Calculated properties

| formula | symmetry | system | functional | remark | γ_surf [J m⁻²] |
|---|---|---|---|---|---|
| rhombohedral ordered Cd0.6Hg0.4Se(11-20) surface | R3m, no. 160 | film thickness 4.3 Å | HSE06 hybrid DFT | - | 0.19 |
| trigonal MgAu2ZnAl intermetallic | P3m1, no. 156 | (11-20) surface, film thickness 8.9 Å | DFT-LDA | doubtful: it includes the strain energy of another functional's geometry | 1.26 |
| cubic Pd2AuBi intermetallic | Fm-3m, no. 225 | (110) surface, film thickness 4.6 Å | DFT (PBEsol) | - | 0.93 |
| WPd3 | Pmmn | (100) surface, 4.5 Å film | SevenNet-0 (machine-learned potential) | - | 1.98 |